DFT results

According to HLE17, Rb2HgGeSe4 (space group I-4) has a calculated energy gap of 1.57 eV.
At the HSE06 level, Bi3PS2 (space group Immm) shows a calculated energy gap of 0.00 eV.